ScHf5Zr3 [P63/mcm] by r2SCAN → DOS at E_F 0.55 per eV per atom
orthorhombic Nb₃V₂B₆ [#65] by r2SCAN → DOS at E_F 0.31 per eV per atom
monoclinic Ti₅S₈ [#8] by r2SCAN+rVV10 → DOS at E_F 0.47 per eV per atom
tetragonal HfIrAuZn [#119] by r2SCAN → DOS at E_F 0.14 per eV per atom
tetragonal MgMoSn₄ [#140] by r2SCAN → DOS at E_F 0.74 per eV per atom
monoclinic La₄Pd₅Cu₂ [#10] by r2SCAN → DOS at E_F 0.50 per eV per atom
tetragonal CaLa₂AlN [#123] by r2SCAN+rVV10 → DOS at E_F 0.34 per eV per atom
monoclinic La₂PdCu₂ [#12] by r2SCAN → DOS at E_F 0.58 per eV per atom
orthorhombic Y₄Ni₃Si [#25] by r2SCAN → DOS at E_F 0.69 per eV per atom
orthorhombic Ni₂Pt₅Si [#55] by r2SCAN → DOS at E_F 0.45 per eV per atom
orthorhombic RuIr [#51] by r2SCAN → DOS at E_F 0.87 per eV per atom
tetragonal V₂WMo [#123] by r2SCAN → DOS at E_F 0.70 per eV per atom
orthorhombic Ba₂Mg₅Ag₃ [#72] by r2SCAN → DOS at E_F 0.65 per eV per atom
NiRu4Ga5 [P4/mmm] by r2SCAN → DOS at E_F 0.72 per eV per atom
orthorhombic La₆Ni₂Al [#71] by r2SCAN → DOS at E_F 0.77 per eV per atom
tetragonal Y₂Ir₃GaSi₄ [#115] by r2SCAN → DOS at E_F 0.44 per eV per atom
LaSn [Cmmm] by r2SCAN → DOS at E_F 0.53 per eV per atom
hexagonal LaOs₂ [#194] by r2SCAN → DOS at E_F 0.95 per eV per atom
orthorhombic V₃IrN [#63] by r2SCAN → DOS at E_F 0.76 per eV per atom
Ni4PdIn [F-43m] by r2SCAN → DOS at E_F 0.74 per eV per atom
cubic YScPdAu [#216] by r2SCAN → DOS at E_F 0.70 per eV per atom
cubic MnCoPtGa [#216] by r2SCAN → DOS at E_F 0.25 per eV per atom
YSc12In3 [P4/mmm] by r2SCAN → DOS at E_F 0.75 per eV per atom
tetragonal BaSr₂Cu₃O₆ [#123] by r2SCAN+U → DOS at E_F 0.45 per eV per atom
Sr3LaAl8 [P3m1] by r2SCAN → DOS at E_F 0.50 per eV per atom
orthorhombic Y₄InGaO [#63] by r2SCAN → DOS at E_F 0.18 per eV per atom
La2YIr9 [R-3m] by r2SCAN → DOS at E_F 0.80 per eV per atom
SnTeSe [Pnma] by r2SCAN+rVV10 → DOS at E_F 0.12 per eV per atom
Lu3As2Se [P-3m1] by r2SCAN → DOS at E_F 0.22 per eV per atom
orthorhombic Sr₂Pd₃As₃ [#71] by r2SCAN → DOS at E_F 0.30 per eV per atom
hexagonal YAuSi [#187] by r2SCAN → DOS at E_F 0.49 per eV per atom
monoclinic Y₈RhGa₂ [#12] by r2SCAN → DOS at E_F 0.70 per eV per atom